We ran DFT (r2SCAN) on trigonal Ta2Re2S7Se (space group P3m1) (remark: doubtful: it includes the strain energy of another functional's geometry) and found that its E_form is -0.77 eV atom⁻¹.

We ran RPA@r2SCAN on trigonal AlAsSiS (space group P3m1) and found that its E_form is -0.65 eV atom⁻¹.

When ScInAl2N4 (space group R-3m) is calculated with v2-sregTM, the direction-averaged hole mass m_h (harmonic mean) is 0.694 m0.

We ran PET-MAD-S 1.6 (machine-learned potential) on hexagonal LiZrNO (space group P-6m2) (remark: without LO-TO splitting) and found that its highest-frequency Γ mode without LO–TO splitting is 587 cm^-1.

We ran DFT (r2SCAN) on rhombohedral Ga3AlN2Sb2 (space group R3m) and found that its E_form is -0.13 eV atom⁻¹.

We ran DFT (PBEsol) on rhombohedral CsScSSe (space group R3m) and found that its G_VRH is 26.76 GPa, its polycrystalline Young's modulus (Hill) is 67.32 GPa, its C11 is 78.28 GPa, its C12 is 28.46 GPa and its C13 is 25.51 GPa.

When tetragonal Pd5Ni (space group P4/mmm) is calculated with hybrid DFT (HSE06) (remark: doubtful), the volume per atom is 14.5 A^3/atom.

We ran PET-OMAD-S (machine-learned potential) on orthorhombic HfTaNi4Si4 (space group Cmmm) (at 5 GPa) and found that its lowest zone-centre optic mode frequency (negative when imaginary) is 93.78 cm^-1.

We ran DFT (PBEsol) on tetragonal Al6P3As2Sb (space group P-4m2) and found that its transverse acoustic velocity v_T in polycrystalline form is 3.512 km s⁻¹ and its Debye temperature from elastic constants is 412.2 K.

We ran hybrid DFT (HSE06) on tetragonal Zr2TiHfN4 (space group I4/mmm) and found that its N(E) within ~0.2 eV of E_F is 0.293 states/eV per atom.

We ran DFT (PBEsol) on Zn5S4Se (space group I-4) and found that its lowest zone-centre optic mode frequency (negative when imaginary) is 87.97 cm^-1, its mean high-frequency relative permittivity is 6.348, its average lattice thermal conductivity at 300 K is 23.50 W/m-K, its κ_L perpendicular to c at 300 K is 24.12 W/m-K, its lattice thermal conductivity κ_L along c at 300 K is 22.26 W/m-K and its mean phonon thermal conductivity κ_ph at 300 K, excluding phonon-isotope scattering is 25.35 W/m-K.

We ran r2SCAN+D3(BJ)-ATM on rhombohedral Hf2ZnN (space group R-3m) (-1.2% biaxial strain in the (0001) plane) and found that its volume per atom is 15.0 A^3/atom.

When orthorhombic ScCoC2 (space group Amm2) is calculated with DFT (r2SCAN), the transverse acoustic velocity v_T in polycrystalline form is 4.525 km s⁻¹ and the Debye temperature from elastic constants is 685.1 K.

We ran optPBE-vdW on cubic Mo6RuCo (space group Pm-3) and found that its volume per atom is 15.2 A^3/atom.

We ran N12 on tetragonal MgBi2O6 (space group P42/mnm) (+3% uniaxial strain along [001]) and found that its lowest zone-centre optic mode frequency (negative when imaginary) is 53.47 cm^-1.

When cubic TiNiCuAl (space group F-43m) (at 8 GPa) is calculated with DFT (PBEsol), the volume per atom is 12.2 A^3/atom.